Computed values

Q: What does r2SCAN meta-GGA give for Ti10O13N3 in Cmcm?
A: The width of the hyperbolic range of photon energy is 0.36 eV, the chroma C* is 18, the lightness L* is 46, the redness a* is 16, the yellowness b* is 9 and the least plasma energy over polarisations is 0.42 eV.